1. CuInP2S6-type monolayer of CuBiP2S6 in its polar form, the polar form is taken with its dipole pointing up, doped by two symmetric gates, carriers at 300 K, atoms held fixed, steps are vacuum above minus below, each extrapolated to the plane midway between the outermost atoms: GGA-PBEsol (remark: not checked against measurements) electrostatic potential step with 10×10¹³ holes per cm² 305.9 mV, electrostatic potential step with 3×10¹³ holes per cm² 289.1 mV, electrostatic potential step with 1×10¹³ holes per cm² 278.2 mV, electrostatic potential step with no carriers 273.2 mV, electrostatic potential step with 1×10¹³ electrons per cm² 276.7 mV, electrostatic potential step with 3×10¹³ electrons per cm² 282.6 mV